crystal & case & functional & remark & result \\
\hline
rutile GeO2 & Cl interstitial & DFT-HSE06 & a lower state may be missing; a further charge may be stable; this method missed its lab check & max. stable charge state q 3 e; lowest thermodynamically stable charge state -1 e \\
amorphous HfO2 surface bearing 6.7 OH groups per nm² & reaction [C4H10N]* + HfCp(NMe2)3 → NMe2* + [C4H10N]Hf(C5H5)(NMe2)2 (HfCp(NMe2)3 = (cyclopentadienyl)tris(dimethylamido)hafnium) at a full inhibitor layer of butylamine (bound by BuNH2 + OH* → C4H10N* + H2O; 4.2 per nm²), less one molecule per cell,, 1.19 nm² cell & optB88-vdW//r2SCAN+rVV10 & not checked against measurements; one patch of a glass that a learned potential made & reaction energy from the separated reactants to the separated products 0.33 eV \\
gaseous FeCp⁺ & cation of: (cyclopentadienyl)iron & ωB97M-V//ωB97X-D3(BJ) & - & GS spin multiplicity 5 \\
perovskite SrHfO3 with 2 Al substituting for Hf and 1 O vacancy per 8 formula units & lowest arrangement found, stress-free, space group Amm2, pseudocubic axes a ≤ b ≤ c, single domain at 0 K and fixed strain & DFT (LDA) & the same calculation in r2SCAN+rVV10 missed its lab check & smallest eigenvalue of the static dielectric tensor 20.1; intermediate principal static dielectric constant 28.7; largest principal static dielectric constant 29.7 \\